Simulation summary

formula & space group & system & functional & remark & result \\
\hline
beta-Si3N4 & P63/m & Al on Si's site next to Ti on Si's site, charge 0, spin 1/2, about C1 symmetry, nucleus: Al with 4 N at 1.81 to 1.90 Å, part of the defect, 1.9 Å from the atom with the most spin & r2SCAN on HSE06 geometries & the isotropic part lacks core polarization & isotropic ²⁷Al HFCC -18.1 MHz; ²⁷Al anisotropic hyperfine constant b (A∥ = a + 2b) 0.34 MHz \\
decomposition of TaI$_{2}$* to TaI* + I* over aluminum-terminated Al$_{3}$Ta(110) with preadsorbed carbon (9.3 atoms/nm²) & - & 1.4 nm² surface supercell & harmonic transition-state theory on RPBE//rev-vdW-DF2 & the surface itself rearranges; the layer rearranges into a lower form than its reference; a pose with a barely broken bond is lower; an adsorbed state may be short-lived; the layer has a lower arrangement that the search missed; counts from the reactant's rearranged layer; the top may be too high, as its layer is in a higher form than the reactant's; the search may have missed a lower arrangement of the layer; may include a further rebuilding of the surface & log10(k$_{f}$/s⁻¹) at 200 °C 9.1; log10(k$_{f}$/s⁻¹) at 300 °C 9.7; log10(k$_{f}$/s⁻¹) at 400 °C 10.0 \\
fluorinated wurtzite-phase ZnO(10$\bar{1}$0) carrying 11.9 F/nm² & - & C atom (bonded to 2 H, O and C) of intact adsorbed EtOH, adsorption density 0.75 nm⁻² & r2SCAN+rVV10 & the surface is metastable, as it has a lower form & C-H bond distance 1.09 Å; C-O bond distance 1.45 Å; carbon–carbon bond length 1.51 Å; height along the surface normal, measured from the adsorbate-free slab's topmost heavy atom 1.4 Å \\
O_i point defect near the interface of a-HfO$_{2}$ on a-Al$_{2}$O$_{3}$ & - & site 4.4 Å deep on the a-HfO$_{2}$ side of interface 2, coordination 1 Hf + 2 O for q = +2, 3 Hf for q = -2, E$_{F}$ at the a-HfO$_{2}$ VBM, chemical potential from molecular O$_{2}$ & HSE06 hybrid DFT & one site in one model; not converged with the cell's size; not checked against measurements & formation energy for a defect charge of -1 2.80 eV; formation energy for a defect charge of -2 3.44 eV \\
clean (110) face of GeO$_{2}$ in the tetragonal rutile structure & - & etch step COF2(g) → COF (on 1 O) + F (on 1 Ge) (COF2 breaking its C-F bond), 1.07 nm² supercell & HSE06-D3(BJ)//r2SCAN+rVV10 & not checked against measurements; sensitive to the slab's thickness & adsorption energy E$_{ads}$ before reaction (negative = exothermic) -0.68 eV; energy change on forming the product from the separated reactants -1.50 eV \\
Zn6 cluster on Ta(110) & - & lowest-energy 3D or upright configuration & r2SCAN+rVV10 & - & shortest Zn-Zn distance in the cluster 2.45 Å; minimum distance to surface Ta atoms 2.64 Å; total Bader charge of the cluster -1.32 e; Hirshfeld-partitioned net spin moment on the supported cluster 0.0 μB; E$_{adh}$ (vs. isolated cluster at its as-adsorbed geometry, positive if bound) 10.06 eV \\
MgZn7Se8 & F-43m & S on Se's site, an ordered alloy, on the 16e site with 3 Zn + 1 Mg neighbours at a mean 2.47 Å, in the growth that favours it most, with chemical potentials relative to the elements of -2.11 eV for S and -1.7 eV for Se & r2SCAN with HSE06 band edges & not checked against measurements & energy of formation for net charge 0 with the electron chemical potential at the VBM 0.14 eV; defect formation energy at mid-gap 0.14 eV \\
RuSi & #221 & Ti substitutional on Ru & r2SCAN meta-GGA & not checked against measurements & defect formation energy of dissolved Ti, chemical potentials fixed by bulk Ti and bulk Ru 1.39 eV \\
amorphous oxide of Ga and Zn in the atomic ratio 5:1 & - & Zn atom (bonded to 4 O; to 6 O without the defect; 2.75 Å from the defect) at an O vacancy holding one H (charge +1; as H on metal; the missing O was bonded to 3 Ga and 1 Zn; nearest metals Ga at 1.7 Å, Ga at 2.1 Å, Ga at 2.3 Å, Zn at 2.8 Å and Ga at 3.5 Å) & r2SCAN meta-GGA & not checked against measurements; a learned potential made the glass; without the cell's charged background, about 0.2 eV higher per unit of positive charge; with the core hole its sign may differ & initial-state Zn 1s core-level shift (CLS) from the mean Zn binding energy in the defect-free film 0.35 eV; initial-state Zn 1s core-level shift (CLS) from the same atom's binding energy in the pristine structure 0.35 eV \\
β-Ga2O3 & C2/m & Zn on Ga's site next to interstitial H, charge +1, spin 1/2, on the Ga site with 4 O at a mean 1.84 Å, about C1 symmetry, nucleus: O with 3 Ga at 1.86 to 2.01 Å, 2.43 Å from the atom with the most spin & r2SCAN on HSE06 geometries & - & electric quadrupole interaction constant eQV_zz/h of O-17 1.49 MHz; net unpaired spin inside the atomic Voronoi polyhedron 0.227 electrons \\
hexagonal La$_{2}$O$_{3}$ & - & H-Zr pair ($\mathrm{H_{i}}$–$\mathrm{Zr_{La}}$), charge 0, C1 but nearly Cs symmetry, local vibrational mode: the highest of 5 & r2SCAN meta-GGA & the structure may be metastable in r2SCAN & Δω$_{harm}$ (H→D at the defect) -299.2 cm-1; H/D wavenumber ratio in the harmonic approximation on deuteration of the defect 1.387 \\
InGaZnO4 & P2/m & Sn on Ga's site next to W on In's site, with its cations ordered, on the In site with 6 O neighbours at a mean 2.19 Å, net spin 1 μB at charge +3 and 2 μB at charge +2 & HISS & the same atoms are lower as another defect; the pair isn't bound at some charges; such values missed their lab check & 0 K emission peak width (FWHM) for capture of a VBM hole by the +2 charge state 0.47 eV \\